| formula | symmetry | method | result |
|---|---|---|---|
| Fe3Th7 | P63mc, no. 186 | r²SCAN | thorium 6d occupation number per atom 2.9; barycentre of the filled part of the Th 6d band referenced to the Fermi energy -1.79 eV; thorium 5f occupation number per atom 0.5; barycentre of the filled part of the Th 5f band referenced to the Fermi energy -1.16 eV; iron 3d occupation number per atom 6.9; barycentre of the filled part of the Fe 3d band referenced to the Fermi energy -1.61 eV |
| GeP7 | P21/c | r²SCAN | distance between nearest phosphorus atoms 2.20 Å; Ge–P nearest-neighbor distance 2.51 Å |
| CoCu2SeO6 | P-1, no. 2 | r²SCAN+U shifted to the HSE06 gap | refractive index extrapolated to infinite wavelength 2.45; high-frequency relative permittivity 6.02; refractive index n (λ = 589 nm) 3.21; Δn (long-wavelength limit) 0.261; birefringence at 589 nm 0.517; lowest photon energy with direct absorption coefficient α_dir ≥ 1 μm⁻¹ 2.06 eV |
| Zn5ZrY4 | P4/mmm, no. 123 | r²SCAN | yttrium 4d occupation number per atom 2.5; barycentre of the filled part of the Y 4d band referenced to the Fermi energy -1.75 eV; zirconium 4d occupation number per atom 3.5; barycentre of the filled part of the Zr 4d band referenced to the Fermi energy -1.60 eV; zinc 3d occupation number per atom 9.9; barycentre of the filled part of the Zn 3d band referenced to the Fermi energy -7.20 eV |
| SrCr2(SeO3)4 | P2/m | r²SCAN+U | Se–O nearest-neighbor distance 1.68 Å; Cr–O nearest-neighbor distance 1.97 Å; Sr–O nearest-neighbor distance 2.62 Å |
| strontium mononitride | C2/m, no. 12 | r²SCAN | valence-band hole effective mass at an angle of 42° to c 1.9 m₀; hole effective mass at 42° from the normal to the bc plane 2.4 m₀; hole effective mass along the b axis 3.8 m₀ |
| IrPtBaO6 | P312, no. 149 | r²SCAN | ΔEf -1.3 eV atom⁻¹ |
| TlHgIrCl6 | P312 | HSE | theoretical smallest direct gap 3.17 eV; theoretical E_gap with SO coupling 2.49 eV; theoretical minimum direct band gap with spin-orbit coupling 2.74 eV |
| MnPt6Sb | P4/mmm | r²SCAN | plasma frequency ωp 2.76 eV; vF,rms 3.16 ×10⁵ m/s; bulk resistivity × electron mean free path 22.7 ×10⁻¹⁶ Ω m²; lowest Drude plasma frequency 1.71 eV; largest intraband plasma frequency 3.16 eV; ρ0λ along the best axis 17.8 ×10⁻¹⁶ Ω m² |
| Rh6RuTi | P4/mmm, no. 123 | HSE | theoretical band gap Eg 0.0 eV |
| Ni2LuSi2 | I4/mmm, no. 139 | r²SCAN | Re(ε) at 633 nm -2.5; ε2 at 633 nm 10 |
| In12YCa3 | P4/mmm, no. 123 | r²SCAN | average Bader charge of Ca 1.29 e; average Bader charge of Y 1.47 e; average Bader charge of In -0.44 e |
| Sr8Au2In | C2/m | r²SCAN | ΔEf -0.4 eV atom⁻¹ |
| CdCa9O10 | C2/m, no. 12 | r²SCAN | energy above hull (E_hull) 0.0 meV/atom; atomization energy per atom 5.44 eV atom⁻¹; ρ 3.84 g/cc |
| Mg3AsP | P21/m, no. 11 | HSE | theoretical band gap Eg 2.2 eV |
| Ta2Co2Au | P4/mbm | r²SCAN | bulk modulus B 213 GPa |